Calculated properties

## magnesia (MgO) (No. 225), Pd-on-Mg substitution, neutral, 2 unpaired electrons
DFT (PBEsol) results
isotropic on-site force constant of Pd: 15.6 eV/Å²